Calculated properties

formula & symmetry & system & functional & remark & result \\
\hline
Si–O bond cleavage in Si(OSiH₃)₃-OSiH₃ (SiO₂ cluster model) by HF with H₃PO₄ in aqueous solution & - & 3 extra explicit H2O, [preassociated etchant] = 1 M, associative mechanism & r2SCAN-D4/SMD//B3LYP-D4 & this method missed its lab check & Gibbs free energy of the product complex relative to the separated reactants at 25 °C 24.3 kJ/mol \\
the reaction Ti(N(CH3)2)3(Cp)* → Ti(N(CH3)2)3* + (Cp)* on Si-terminated C54-TiSi2(111) precovered with 7.7 CH3 per nm² & - & 1.82 nm² cell & harmonic transition-state theory on r2SCAN+rVV10//rev-vdW-DF2 & the same calculation in rev-vdW-DF2 missed its lab check on clean surfaces' barriers; the surface itself rearranges; only an estimate, as no saddle converged; may be too fast, as any rise to the separated fragments isn't counted & log10 of the reactive sticking probability at 300 °C, assuming no blocking by the layer -19.5 \\
CH₃CH(CH₃)NC(CH₃)N* → CH₃CH(CH₃)NCCH₃* + N* on Al/Cu-terminated θ-CuAl₂(101) & - & - & harmonic transition-state theory on RPBE//rev-vdW-DF2 & the surface itself rearranges & lg(k_fwd/s⁻¹) at 200 °C -3.0; lg(k_fwd/s⁻¹) at 300 °C -0.4; lg(k_fwd/s⁻¹) at 400 °C 1.4 \\
HfO2/SiO2 on Si(110) & - & Si atom (bonded to 3 O at 1.63 to 1.73 Å; 1.4 Å from the defect's centre; 0.9 Å into the amorphous SiO2 from the SiO2/HfO2 interface nearest the channel's upper face) at an O vacancy (charge 0; 1.0 Å into the amorphous SiO2 from the SiO2/HfO2 interface nearest the channel's upper face) in a stack & PBEsol ΔSCF on HSE06 geometries & atoms' shifts narrowly missed their lab check; one small model of the interface; the frozen core made Si's shifts 12% too large in test molecules & Si 2p binding energy shift with respect to the same atom without the defect -1.16 eV; Si 2p ΔBE, initial-state part (with defect minus without, same atom) -0.62 eV; final-state component of the Si 2p CLS vs. the same atom in the defect-free cell -0.54 eV \\
non-crystalline In–Ga–Zn oxide with [In]:[Ga]:[Zn] = 3:2:1 & - & O atom (bonded to 2 In, 1 Ga and 1 Zn; 3.97 Å from the defect) at interstitial H (charge -1; as a hydroxyl; nearest metals In at 2.6 Å, In at 2.6 Å, Ga at 2.7 Å, In at 2.7 Å and Ga at 3.0 Å) & HSE06 on r2SCAN geometries & such values missed their lab check; a learned potential made the glass; it may ionize in a larger cell; metals trap two of the electrons, and in HSE06 such forms are almost never as stable as charge +1; the sign means little, as η is near 1 & C_Q(¹⁷O) -3.43 MHz \\
interstitial O atom in the vicinity of the a-HfO₂/a-In₂O₃ interface & - & 1.7 Å into the amorphous HfO2 from interface 2, bonded to 2 In + 1 O at charge +2, bonded to 2 Hf + 1 In at charge -2, Fermi level at the VBM of amorphous In2O3, against O2 molecules & r²SCAN & one site in one model; the defect moves or rebonds away from this site; not converged with the cell's size; not checked against measurements & defect formation energy E_f for q = -1 2.33 eV \\
product complex of the gas-phase ligand exchange Rh(hfac)(CO)2 + SiH2I2 → RhI(CO)2 + SiH2IOC(CF3)(CHC(CF3)(O)) & - & singlet; hfac: hexafluoroacetylacetonate & ωB97M-V//ωB97X-D3(BJ) & not checked against measurements & 298 K enthalpy referenced to the isolated reactants -46.6 kJ/mol \\
Ruddlesden-Popper phase Ba₄Sn₃O₁₀ & - & I4/mmm symmetry, relaxed to zero stress, a ≤ b along the ideal RP parent axes & LDA & the same calculation in r2SCAN+rVV10 missed its lab check & soft-mode share of the a-axis lattice permittivity 0.42; b-axis soft-mode contribution normalized to the b-axis ionic dielectric constant 0.42 \\
metal-ferroelectric-metal stack of (111)-oriented Pca2_1 Hf₀.₅Zr₀.₅O₂ and Pt(111) electrodes at zero bias & - & 10-cation-layer film, cation-ordered, fcc Pt electrodes strained to the film's lattice, monodomain, sharp interfaces, polarization referenced to the cubic fluorite phase & r2SCAN+rVV10 & not checked against measurements & mean out-of-plane polar cation–anion displacement δ_z in the bulk crystal 0.17 Å \\
Al₇BN₈ & Cm, No. 8 & Br substituting for N (Br_N), ordered alloy, 2a site coordinated by 1 B and 3 Al at an average distance of 1.83 Å, chemical potentials set to those of the pure elements & r2SCAN with HSE06 band edges & a lower state may be missing; not converged with the cell's size; not checked against measurements & formation energy for E_F in the middle of the band gap 4.58 eV; favoured charge state with the Fermi energy at the middle of the band gap 2 e \\
β-Si3N4(0001) with 6.0 NH2 and 6.0 NH per nm² & - & C atom (in C4H10O2Sb; bonded to 2 H, O and C; one of 2 alike) of the adsorbed product of the step N-H* + Sb(OEt)3 → N-Sb(OEt)2* + EtOH, coverage 0.67 per nm² & r2SCAN+rVV10 & the product may have lower forms & bonded C–H distance 1.10 Å; bonded C–O distance 1.43 Å; r(C-C) 1.51 Å; vertical offset Δz from the highest non-H atom of the pre-adsorption surface 2.0 Å \\
In₂O₃(111) (bixbyite, hydroxylated, bridging OH: 3.4 nm⁻²) & - & surface In atom (bonded to 6 O; 1.7 Å below the adsorbate-free surface's top heavy atom) beside reacted HCl (split into Cl (on In) and H (on O)), adsorption density 0.56 nm⁻² & r2SCAN+rVV10 & other products may be lower & smallest bonded In–O distance 2.11 Å; max. In-O bond distance 2.30 Å \\
amorphous GaZnO_x (Ga/Zn = 1/2) & - & O atom (neighbours Ga at 1.86 Å (which has 4 O), Zn at 2.02 Å (3 O), Zn at 2.03 Å (5 O), Zn at 2.15 Å (4 O); 2.67 Å from the defect) at an O vacancy (charge 0; the missing O was bonded to 1 Ga and 3 Zn; nearest metals Zn at 1.5 Å, Ga at 1.7 Å, Zn at 2.2 Å, Zn at 2.2 Å and Zn at 3.3 Å), 1 eV broadening applied, energy calibrant: measured ZnO peak & r2SCAN with a full core hole & such values missed their lab check; a learned potential made the glass & oxygen K-edge XAS onset (0.25 Mb cross-section threshold) 531.78 eV; centre of gravity of the oxygen K-edge X-ray absorption spectrum over 528–548 eV 538.63 eV; O K-edge XAS peak position (1st of 3 peaks) 534.2 eV; O K-edge absorption peak energy (2nd of 3 peaks) 535.7 eV; O K-edge XANES peak position (peak 3 of 3) 537.9 eV \\
splitting of TaO(OH)₂-OTaO(OH)₂ (model cluster for Ta₂O₅) at its Ta–O bond by aqueous HF with two etchant molecules taking part & - & microsolvated by 3 additional H2O, c(preassociated etchant) = 1 mol/L, entering ligand first adds to the metal center & ωB97M-V/SMD//B3LYP-D4 & this method missed its lab check; no saddle was found, so a constrained structure stands in for it; includes the metal's uptake of water; the metal may hold too few waters; forms with a further bridge, which can be much lower, were left out & electronic energy ΔE of transition state 4 (Ta–O bond rupture) referenced to the free reactants -182.1 kJ/mol \\
tantalum disilicide & P6₂22, No. 180 & phosphorus trapped by the silicon vacancy & r²SCAN & not checked against measurements & log10 of the vacancy concentration per host atom required to trap 50% of the P at 100 °C -81.9; log10 of the vacancy concentration per host atom required to trap 50% of the P at 400 °C -45.8; log10 of the vacancy concentration per host atom required to trap 50% of the P at 800 °C -29.0 \\
supported Sn_3 cluster on the θ-TaN(0001) surface with a complete NH layer in the next N positions & - & lowest in energy among the flat-lying isomers & PBEsol & an idealized termination & shortest Sn-Sn bond length in the cluster 2.98 Å; nearest-neighbour distance to surface H 2.18 Å; Bader net charge on the supported cluster (positive = electron-deficient) 1.31 e; net Hirshfeld spin moment of the cluster 0.0 μ_B; cluster adhesion energy referenced to the unrelaxed gas-phase cluster in its supported shape (positive means bound) 2.02 eV \\